Calculated properties

| Compound | Space group | System | Functional | Remark | Magnetic moment [Bohr magnetons per atom] |
|---|---|---|---|---|---|
| CuFeO3SSr2 | P4/nmm, #129 | (100) facet, 9.6-Å-thick slab | HSE | doubtful: a reported test of magnetic order or of stability may not show what is said of it | 0.6 |
| PuBi | Fm-3m | (110) surface, 8.9 Å film | GGA-PBEsol | not the ground state | 2.6 |
| In6LaMg2PrPt2 | Pmm2, #25 | - | r²SCAN | - | 0.2 |
| Ba2SrIrO6 | C2/m | - | sX-LDA | - | 0.3 |